First-principles data

- tetragonal Be$_2$ZnSe$_2$Te [I$\bar{4}$m2, No. 119]: SevenNet-0 (machine-learned potential) E$_f$ -0.6 eV per atom